When BaAl2Zn2 [I4/mmm] is calculated with HSE06, the bulk modulus is 49 GPa.